Computed values

RbCu₂ZrCl₈ [No. 2] was studied in r2SCAN+rVV10, where its volume equals 26.4 Å³/atom. Rh2AuAl [P4/mmm] was studied in r2SCAN, where its volume equals 14.5 Å³/atom. Within r2SCAN, Ni6Ge2Si [P-62m] is found to have a volume of 11.5 Å³/atom. Y₂OI₃ [No. 12] was studied in r2SCAN+rVV10, where its volume equals 32.5 Å³/atom.